HfCr5Ga2 in P-4m2 by MACE-MPA-0 (machine-learned potential) => ΔH_f 0.0 eV atom⁻¹
NaHgBiBr3Cl3 in P1 by SOGGA (remark: doubtful: it includes the strain energy of another functional's geometry) => ΔH_f -1.0 eV atom⁻¹
ordered InP0.4Sb0.6 in Imm2 by PET-MAD-S 1.6 (machine-learned potential) => ΔH_f -0.3 eV atom⁻¹
GaAl2As3 in C2221 by SCAN (remark: doubtful: it includes the strain energy of another functional's geometry) => ΔH_f -0.5 eV atom⁻¹
IrPt in P4/mmm by HSE06 hybrid DFT (remark: doubtful: it includes the strain energy of another functional's geometry) => ΔH_f 0.1 eV atom⁻¹
HfTi2O in Cmmm by r2SCAN meta-GGA => ΔH_f -1.6 eV atom⁻¹
BAl4Sb3As2 in R3m by WC (remark: doubtful: it includes the strain energy of another functional's geometry) => ΔH_f 0.0 eV atom⁻¹
Au2ZnGa2 in P-3m1 by DFT (PBEsol) => ΔH_f -0.2 eV atom⁻¹
Ca3NbVO8 in Cm by HSE06 hybrid DFT => ΔH_f -2.9 eV atom⁻¹
LaYTl2Te2S2 in P2/m by BEEF-vdW => ΔH_f -1.3 eV atom⁻¹
TiSi3C4 in R3m by AM05 => ΔH_f -0.1 eV atom⁻¹
CaMgRh2N2 in P4/mmm by HSE06 hybrid DFT => ΔH_f -0.4 eV atom⁻¹
In2SnS in I-42d by PET-OMAD-S+D3(BJ) (machine-learned potential) => ΔH_f -0.2 eV atom⁻¹
ZrCoGe2 in P4/nmm by r2SCAN meta-GGA => ΔH_f -0.5 eV atom⁻¹
MgZr4Ag in P4/mmm by r2SCAN+SOC => ΔH_f 0.0 eV atom⁻¹
L21 MnCu2Al by RPA@PBEsol (remark: doubtful: it includes the strain energy of another functional's geometry) => ΔH_f -0.2 eV atom⁻¹
Ag3VO4 (silver orthovanadate) in Imm2 by DFT (PBEsol) => ΔH_f -0.9 eV atom⁻¹
SrCa2P2 in P-3m1 by mBEEF => ΔH_f -1.3 eV atom⁻¹
Ta3TiV2C6 in P3m1 by vdW-DF-C09 (remark: doubtful: it includes the strain energy of another functional's geometry) => ΔH_f -0.7 eV atom⁻¹
FeOsC8O8 in C2/m by r2SCAN meta-GGA (remark: doubtful: it includes the strain energy of another functional's geometry) => ΔH_f -0.7 eV atom⁻¹
Rb2I2BrCl3 in R3m by PET-MAD-S 1.6 (machine-learned potential) => ΔH_f -1.3 eV atom⁻¹
Fe2CoZn in P4mm by PET-OMat-S (machine-learned potential) (remark: doubtful: it relaxed to a cell whose proportions differ from the given one's by over 8%) => ΔH_f 0.0 eV atom⁻¹
BaYPd2P2 in P-3m1 by revTPSS => ΔH_f -1.1 eV atom⁻¹
TaPbP in P4/nmm by r2SCAN meta-GGA => ΔH_f 0.4 eV atom⁻¹